Simulation summary

r2SCAN ΔSCF on r2SCAN+rVV10 geometries gives a C atom (bonded to H, 2 C and Zr; one of 5 alike) of intact adsorbed ZrCp(NMe2)3 on hydroxylated monoclinic HfO2 (-111) facet with 2.3 terminal OH and 2.3 μ-OH groups per nm² (coverage 0.76 per nm²) (remark: its lab check passed, but had no case like this) a core-level C 1s binding energy (from the vacuum level of the adsorbate-free surface, calibrated to one measured line) of 290.00 eV. r2SCAN ΔSCF on r2SCAN+rVV10 geometries predicts that a C atom (in C3H9Si; bonded to 3 H and Si; one of 3 alike) of the adsorbed product of the step O-H* + SiMe3Cl → O-SiMe3* + HCl on amorphous SiO2 surface at a coverage of 4.1 OH per nm² (coverage 0.69 per nm²) (remark: its lab check passed, but had no case like this; one small patch, and a learned potential made the glass; the surface is metastable, as it has a lower form; the product may have lower forms) has a core-level C 1s binding energy (from the vacuum level of the adsorbate-free surface, calibrated to one measured line) of 289.76 eV.